Computed values

Q: What does rev-vdW-DF2 give for Al(CH3)Br/Mo(321) (remark: some starts fell apart, so it may be short-lived)?
A: The shortest Al–Mo bond length between adsorbate and surface is 2.55 Å, the shortest Br–Mo bond length between adsorbate and surface is 2.89 Å, the shortest C–Mo bond length between adsorbate and surface is 2.44 Å, the Al–Br bond length in the adsorbate is 2.47 Å, the Al–C bond length in the adsorbate is 2.19 Å and the r_max(C–H), adsorbate-internal bonds is 1.13 Å.